Calculated properties

According to DFT-PBEsol, CsKSiF<sub>6</sub>(110) (space group F-43m) (6.1 Å thin film) has a surface energy of 0.11 J/m2.
At the MACE-MPA-0 (machine-learned potential) level, the (001) surface of cubic Na3SbSe4 (space group I-43m) (14.8 Å film) shows a surface energy of 0.20 J/m2.
At the PET-OMat-S+D3(BJ) (machine-learned potential) level, the (110) surface of rock-salt YN (space group Fm-3m) (15.6 Å film) shows a surface energy of 2.60 J/m2.
According to DFT-PBEsol, the (101) surface of Ti4NbRu5 (space group P4/m) (11.2 Å film) has a surface energy of 3.05 J/m2.
According to DFT (LDA), the (111) surface of antifluorite Mg2Ge (space group Fm-3m) (11.1 Å film) (remark: doubtful: it includes the strain energy of another functional's geometry) has a surface energy of 0.68 J/m2.
According to PET-MAD-S 1.6 (machine-learned potential), the (11-20) surface of AlNbN2 (space group R-3m) (7.2 Å film) has a surface energy of 2.87 J/m2.
At the PW91 level, WC-type NbN(11-20) (space group P-6m2) (7.3 Å thin film) (remark: doubtful: it includes the strain energy of another functional's geometry) shows a surface energy of 2.87 J/m2.
According to DFT-PBEsol, MnTiAsSb(11-20) (space group P3m1) (7.5 Å thin film) (remark: doubtful: it includes the strain energy of another functional's geometry) has a surface energy of 1.30 J/m2.
According to DFT (LDA), beta-Si<sub>3</sub>N<sub>4</sub>(0001) (space group P6<sub>3</sub>/m) (4.4 Å thin film) (remark: doubtful: it includes the strain energy of another functional's geometry) has a surface energy of 3.24 J/m2. As measured, Si3N4 (phase not stated) has a mean surface energy of 1.8 J/m² (powder, clean, not oxidised).
At the SevenNet-0 (machine-learned potential) level, Fe<sub>2</sub>S<sub>3</sub>(0001) (space group R-3c) (7.0 Å thin film) shows a surface energy of 0.29 J/m2.
At the DFT-PBE level, CuGaTe<sub>2</sub>(11-20) (space group R-3m) (4.0 Å thin film) shows a surface energy of 0.06 J/m2.
According to DFT-r2SCAN, L21-TiNi<sub>2</sub>Al(110) (6.3 Å thin film) (remark: doubtful: it includes the strain energy of another functional's geometry) has a surface energy of 1.97 J/m2.
At the AM05 level, LiVO<sub>2</sub>(11-20) (space group R-3m) (6.9 Å thin film) shows a surface energy of 1.62 J/m2.
According to SevenNet-0 (machine-learned potential), the (100) surface of HfTiO4 (space group I-4m2) (7.8 Å film) has a surface energy of 0.65 J/m2.
At the PBE+D4 level, the (110) surface of Si2N2O (space group Cmc21) (9.4 Å film) (remark: doubtful: it includes the strain energy of another functional's geometry) shows a surface energy of 2.06 J/m2.
According to DFT-PBEsol, ordered Zr<sub>0.5</sub>Ti<sub>0.5</sub>Si(010) (space group P2<sub>1</sub>/m) (5.5 Å thin film) has a surface energy of 2.06 J/m2.